DFT results

Within PBEsol ΔSCF on HSE06 geometries, a Hf atom (bonded to 5 O at 1.94 to 2.15 Å; 2.2 Å from the defect's centre; 0.8 Å into the amorphous HfO2 from the interface) at an O vacancy (charge +1; spin moment 1 μB; 2.7 Å into the amorphous HfO2 from the interface) in a stack of amorphous HfO2 on amorphous SiO2 (remark: atoms' shifts narrowly missed their lab check; one small model of the interface; includes a wider rearrangement of the stack; the frozen core made Hf's shifts 21% too large in test molecules) is found to have an initial-state term of the Hf 4f XPS chemical shift, measured from the mean peak position within the amorphous HfO2 layer of the model without the defect of 0.13 eV.
Within PBEsol ΔSCF on HSE06 geometries, a Hf atom (bonded to 6 O at 2.02 to 2.54 Å; 2.1 Å from the defect's centre; 4.7 Å into the amorphous HfO2 from the interface) at an O vacancy (charge +1; spin moment 1 μB; 3.1 Å into the amorphous HfO2 from the interface) in a stack of amorphous HfO2 on amorphous Al2O3 (remark: atoms' shifts narrowly missed their lab check; one small model of the interface; the frozen core made Hf's shifts 21% too large in test molecules) is found to have an initial-state term of the Hf 4f XPS chemical shift, measured from the mean peak position within the amorphous HfO2 layer of the model without the defect of 0.51 eV.